DFT results

compound	space group	case	functional	outward displacement from the ideal bulk position [Å]	in-plane shift Δr$_{∥}$ from the bulk lattice site [Å]	partial charge from Bader analysis [e]	d$_{min}$(Al-Sc) [Å]
Al$_{3}$Sc(1 1 1) slab	Pm-3m	L12 structure, 16.5 Å slab, relaxed in the 1×1 cell, cut between atomic planes 2.36 Å apart, with Al and Sc outermost on both sides, for the Al atom 2.44 Å below the outermost atom	r2SCAN meta-GGA	0.03	0.03	-0.47	2.838